Nb12Pd3In (space group No. 47), Va_{Pd}⁰ defect (site 1 of 2), 32-atom cell, from the pure elements; r²SCAN-L (remark: doubtful: it includes the strain energy of another functional's geometry); E_form 3.49 eV